Computed values

Task: estimate the r²SCAN+rVV10 with HSE06 band edges result for C on P's site in Ba2In5P5 (Pnma) (site 4c at 0.3 0.25 0.12, in the growth that favours it most).
Answer: formation energy ΔEf with the Fermi level at the center of the bandgap 2.37 eV

Q: What does r²SCAN+rVV10 with HSE06 band edges give for magnesium substituting for indium in In2BaSe4 (Fddd, #70) (Wyckoff site 32h, x = 0.09, y = 0.3, z = 0.25, growth conditions giving the lowest defect formation energy) (remark: further charges may be stable)?
A: The formation energy ΔEf with the Fermi level at the center of the bandgap is 0.30 eV.